Compound & System & Method & Remark & O-Al bond distance [angstrom] & Length of the O-Si bond to the adsorbed species [angstrom] \\
\hline
hydroxylated α-Al2O3(0001) surface with 5.1 terminal and 5.1 bridging OH groups per nm² & surface O atom (bonded to Al, and to Si of the adsorbate; level with the adsorbate-free surface's top heavy atom) beside the adsorbed product of the step O-H* + SiMe3(NMe2) → O-SiMe3* + HNMe2, adsorbed at an areal density of 0.73/nm² & r²SCAN+rVV10 & the product may have lower forms & 1.69 & 1.63 \\